{"compound": "8-formula-unit BaTiO3 perovskite supercell with 4 Nd substituted for Ba and 4 Al for Ti", "system": "single quasi-random supercell, zero stress", "method": "HSE06 on r2SCAN+rVV10 geometries", "remark": "not checked against measurements; the frozen 4f shell biases this method", "energy measured from the phase-separated perovskites 0.5 BaTiO3 + 0.5 NdAlO3 [meV per formula unit]": 270.3}